Calculated properties

With r2SCAN+rVV10//rev-vdW-DF2, we obtain for the reaction 2 CoAl(s) + Co(CH2CHCH2)(CO)3(g) → Al2O3(s) + 3 Co(s) + 19/4 C(s) + 5/4 CH4(g) (remark: this method missed its lab check, putting depositions too far uphill) an electronic reaction energy of -12.17 eV, a reaction free energy with each gas at 1 bar (200 °C) of -11.46 eV, a reaction free energy with each gas at 1 bar (300 °C) of -11.31 eV and a reaction free energy with each gas at 1 bar (400 °C) of -11.15 eV.

With CCSD(T)//ωB97X-D3(BJ), we obtain for the gas-phase dissociative electron attachment e⁻ + SiMeF → SiF + CH3⁻ (remark: not checked against measurements) a thermochemical threshold energy at 0 K of 3.15 eV.

With r2SCAN-D4/SMD//B3LYP-D4, we obtain for the breaking of the Ge-H bond by aqueous HF2⁻ in germanium modeled as the cluster Ge(GeH3)F2-H (3 additional explicit H₂O, etchant at 1 mol L⁻¹, associative reaction path) (remark: this method missed its lab check; the change with temperature is unreliable; ωB97M-V's barriers for Ge and SiGe are far above those from measured etch rates) a log10 of the Eyring rate per bond in s⁻¹ (80 °C, 1 mol/L of etchant) of 0.2.

Calculations on an O atom (bonded to 1 In, 1 Ga and 1 Zn; 2.95 Å from the defect) at an O vacancy holding two H (charge 0; as two H on metals; the missing O was bonded to 2 In, 1 Ga and 1 Zn; nearest metals In at 2.0 Å, Ga at 2.3 Å, In at 2.5 Å, Zn at 2.5 Å and Zn at 3.4 Å) in low-density a-InGaZnO4 (ρ = 4.75 g/cm³) with HSE06 on r2SCAN geometries (remark: such values missed their lab check; a learned potential made the glass) yield a quadrupole coupling C_Q of ¹⁷O of 5.17 MHz.